{"compound": "Si(110) surface with all other sites capped by H", "system": "band of the umbrella of GeH3 bonded to Ge (one mode per cell) at the reacting site before the step GeH3* → GeH* + H2(g) (at two bonded surface atoms (Ge-GeH3 and Ge-H)), 1.3 nm² surface cell", "method": "rev-vdW-DF2", "ω_harm [cm^-1]": 749}
{"compound": "amorphous HfO₂ with 6.7 OH per 100 Å² of surface", "system": "reaction O-H* + Hf(NMe2)4 → O-Hf(NMe2)3* + HNMe2 (Hf(NMe2)4 = tetrakis(dimethylamido)hafnium) at a full inhibitor layer of methoxytrimethylsilane (bound by SiMe3(OMe) + H* → SiC3H9* + CH4O; 2.5 per nm²), less one molecule per cell,, surface cell area 1.19 nm²", "method": "r2SCAN+rVV10", "remark": "not checked against measurements; one patch of a glass that a learned potential made", "reaction energy from the separated reactants to the adsorbed products [eV]": -1.72, "energy of the separated products relative to the separated reactants [eV]": -1.46}
{"compound": "single silicon adatom on the silicon-terminated (011) face of MnP-structured IrSi", "system": "bulk-truncated surface, most stable termination", "method": "r2SCAN", "remark": "not checked against measurements; the perfect crystal would probably distort at 0 K; the crystal distorts easily, so it may depend on the cell", "attempt frequency ν_0 (Vineyard) along [100] [THz]": 1.5, "TS imaginary frequency, magnitude, [100] direction [THz]": 3.1}
{"compound": "amorphous In-Ga-Zn-O (In:Ga:Zn = 3:1:1)", "system": "In atom (bonded to 5 O; to 6 O without the defect; 3.95 Å from the defect) at interstitial H (charge -1; as a hydroxyl; nearest metals In at 2.7 Å, In at 2.8 Å, In at 2.9 Å, In at 3.0 Å and Zn at 3.1 Å)", "method": "r2SCAN", "remark": "not checked against measurements; a learned potential made the glass; metals trap two of the electrons, and in HSE06 such forms are almost never as stable as charge +1; includes a lasting rearrangement of the glass; without the cell's charged background, about 0.2 eV higher per unit of positive charge; with the core hole its sign may differ", "In 1s binding energy shift in the initial-state approximation, relative to the In mean in the pristine film [eV]": 0.00, "initial-state In 1s core-level binding energy shift relative to the same atom in the defect-free structure [eV]": 0.16}
{"compound": "amorphous In-Ga-Zn-O (In:Ga:Zn = 3:2:1)", "system": "In atom (neighbours O at 2.08, 2.15, 2.15, 2.27 and 2.55 Å; nearest metal Zn at 3.13 Å; 2.15 Å from the defect) with the most spin in its sphere at an O vacancy (charge +1; the missing O was bonded to 2 In and 2 Ga; nearest metals In at 2.1 Å, Ga at 2.3 Å, In at 2.3 Å, Ga at 2.4 Å and In at 3.0 Å)", "method": "HSE06 on r2SCAN geometries", "remark": "not checked against measurements; a learned potential made the glass; it may ionize in a larger cell; this method's Ga and In couplings were 30 to 70% too small in two measured radicals; the isotropic part lacks core polarization; this form is never the stable one in HSE06", "A_iso(¹¹⁵In) [MHz]": 3847, "¹¹⁵In A-tensor principal value (smallest by absolute value) [MHz]": 3788, "¹¹⁵In HFCC (intermediate-magnitude principal component) [MHz]": 3789, "A_max(¹¹⁵In) (hyperfine principal value of largest magnitude) [MHz]": 3964}
{"compound": "single W atom on a freestanding 1L graphene sheet with no defects", "method": "r2SCAN+rVV10", "remark": "this method missed its lab check", "binding energy at the global-minimum site with respect to the free atom, positive if bound [eV]": 0.59, "energy of the transition state for crossing the sheet, with the free atom as zero [eV]": 5.13, "lowest-energy-site energy with respect to bulk tungsten [eV]": 7.77, "energy relative to bulk W at the transition state for passing through [eV]": 13.49}
{"compound": "pristine Ru(0001)", "system": "reaction [C2H3O2]* + Hf(NMe2)4 → NMe2* + [C2H3O2]Hf(NMe2)3* (Hf(NMe2)4 = tetrakis(dimethylamido)hafnium) at a full inhibitor layer of acetic acid (bound by AcOH → C2H3O2* + ½ H2; 7.6 per nm²), 1.57 nm² periodic slab, gas held at 10 Pa", "method": "transition-state theory on rev-vdW-DF2//r2SCAN+rVV10", "remark": "not checked against measurements; from a constrained structure, not a true saddle; its electronic state is in doubt; the final products' energy is unknown; with estimated vibrations", "log10 of the site-normalised net rate (s⁻¹) at 150 °C, parallel reactions not considered": -62.7, "log10 of the site-normalised net rate (s⁻¹) at 250 °C, parallel reactions not considered": -52.0, "log10 of the site-normalised net rate (s⁻¹) at 350 °C, parallel reactions not considered": -44.7}
{"compound": "Si(001)-(2×1):H surface, apart from the reacting sites", "system": "reaction CH3* + H* → CH4(g) (recombinative desorption) at the two atoms of one dimer (Si-CH3 and Ge-H), 2.36 nm² supercell", "method": "HSE06-D3(BJ)//r2SCAN+rVV10", "remark": "r2SCAN+rVV10 missed its lab check on barriers; a higher saddle may lie on the way; other bonds change too; the surface rearranged as it relaxed", "E_a [eV]": 2.57, "activation energy of the reverse reaction starting from the adsorbed products [eV]": 1.17}
{"compound": "F interstitial in low-density amorphous InGaZnO₄ (5.53 g/cm³)", "system": "charge state -1, F⁻ ion bound to one Ga at 2.04 Å and one In at 2.31 Å", "method": "r2SCAN", "remark": "a learned potential made the glass", "highest harmonic vibrational frequency of the defect atoms (host fixed) [cm^-1]": 310, "Bader effective charge of that F [e]": -0.81}
{"compound": "Al-doped HfO2/SiO2 on Si(001)", "system": "Si dangling bond (backed by three Si) (charge +1; 1.0 Å into the Si from the Si/SiO2 interface at the channel's upper face; nearest its centre are Si at 0.0 Å, Si at 2.3 Å and Si at 2.3 Å) in a stack", "method": "PBEsol on HSE06 geometries", "remark": "atoms' shifts narrowly missed their lab check; one small model of the interface", "defect-induced initial-state Si 2p core-level shift for one atom 0.0 Å from the defect center [eV]": 1.25, "initial-state Si 2p core-level shift (CLS) in binding energy due to the defect for a single atom at 2.3 Å from its centre (lower in value of 2 inequivalent sites there) [eV]": 0.47, "initial-state ΔBE(Si 2p) due to the defect (single atom, higher ΔBE of 2 site types 2.3 Å from defect center) [eV]": 0.57, "defect-induced initial-state Si 2p core-level shift for one atom 2.4 Å from the defect center [eV]": 0.41, "defect-induced initial-state Si 2p core-level shift for one atom 3.0 Å from the defect center [eV]": 0.58, "defect-induced initial-state Si 2p core-level shift for one atom 3.2 Å from the defect center [eV]": 0.34}
{"compound": "polar orthorhombic ZrO₂ with Ti substituting for 6.25% of the cations", "system": "(111) epitaxial film, 0% biaxial strain, alloy modeled by one Zr₃₀Ti₂O₆₄ SQS", "method": "LDA", "remark": "not checked against measurements", "a [angstrom]": 5.203, "b [angstrom]": 4.992, "lattice constant c [angstrom]": 5.011}
{"compound": "fluorinated β-Ga₂O₃(010) with 11.6 F/nm²", "system": "ligand transfer F* + Si(CH3)4 → CH3* + SiF(CH3)3, which hands CH3 to a top Ga atom (originally bonded to 3 F and 2 O), 1.37 nm² supercell", "method": "RPBE//r2SCAN+rVV10", "remark": "r2SCAN+rVV10 missed its lab check on barriers; a lower path may exist; the surface is metastable, as it has a lower form", "reaction barrier with respect to the adsorbed reactant [eV]": 0.44, "ΔE_TS (relative to the separated reactants) [eV]": 0.92, "E_a,rev (from the adsorbed products) [eV]": 1.36}